DFT results

Q: What does PBEsol give for Ir2O8RuV [Immm] (remark: doubtful: the cell and its end members may not have kept one structure)?
A: The energy of mixing from RuIrO4 and VIrO4 in the Cmmm structure is 2.153 meV/atom.